M05 run on Cd1 Hg1 S1 Se1 (space group Cm, #8), neutral Cd-on-Hg antisite defect (next to 3 S and 1 Se), 32-atom supercell finished: calculated widest gap in the density of states around EF = 2.098 eV, calculated energy of the lowest unoccupied state relative to the highest occupied state = 2.098 eV
PET-OMat-S (machine-learned potential) run on C2 Ti1 Zr2 (space group C2/m, #12) finished: bulk modulus = 156 GPa
r2SCAN+D3(BJ)+SOC run on Mg1 Se2 Zn1 (space group Pmc2_1, #26) finished: orientationally averaged effective hole mass (harmonic average) = 0.432 m₀
r2SCAN run on Ba1 Mn1 O4 Sr1 (space group I4mm, #107), Fe at the Mn position, 1/4 substitution finished: total spin magnetic moment of the cell = 1 μ_B, maximum local spin moment = 3.225 μ_B
PET-OMat-S (machine-learned potential) run on D022 TaAl3 (space group I4/mmm), Ni substituting for Ta, 1 in 9 finished: ΔE_sub = 1.0 eV
r2SCAN+rVV10 run on PdSeO3 (palladium selenite) (space group C2/m, #12), nanosheet, thickness of 3 layers finished: E_vac − E_CBM = 4.4 eV
rev-vdW-DF2 run on C2 Ge5 Sn3 (space group Imm2, #44) finished: bulk modulus = 64 GPa
HSE06 run on Ru2 Si1 (space group C2/m, #12), (100) surface, 19.4 Å thick layer finished: DOS near EF (about ±0.2 eV) = 0.473 states/eV per atom
r2SCAN run on La4RuAu (space group C2/c), (100) surface, 8.3 Å film finished: E_vac − EF = 2.5 eV
r2SCAN run on Hf1 Se1 Te1 (space group Cm, #8) finished: DOS near EF (about ±0.4 eV) = 0.144 states/eV per atom
HSE12s+SOC run on Hf1 S4 Sr2 (space group Pbam, #55), (100) surface, 7.3 Å thick layer finished: valence band maximum below the vacuum level = 5.4 eV
LDA run on Sb2 Se2 Te1 (space group R-3m, #166), W at the Sb position, 1/14 substitution (remark: doubtful: it includes the strain energy of another functional's geometry) finished: ΔE_sub = 1.6 eV
HSE06 run on PtTeSe4, neutral Se vacancy (next to 1 Pt and 2 Te) in a sheet, 36-atom cell finished: valence band maximum below the vacuum level = 5.5 eV
HSE06+D3(BJ) run on S1 Sb2 Te2 (space group Cm, #8), neutral Sb vacancy (site 4 of 4), 30-atom supercell finished: calculated widest gap in the density of states around EF = 0.471 eV, calculated energy of the lowest unoccupied state relative to the highest occupied state = 0.000 eV
PBEsol+DMFT run on stannite Cu2HgSiTe4 (space group I-42m), Mo substituting for Si, 1 in 5 finished: long-time d-shell moment in the paramagnet (maximum over sites) = 1.853 μ_B, maximum equal-time d-shell moment = 2.411 μ_B
r2SCAN run on Fe1 Mn4 Ni5 (space group P4/mmm, #123), (101) surface, 10.7 Å thick layer finished: E_vac − EF = 3.9 eV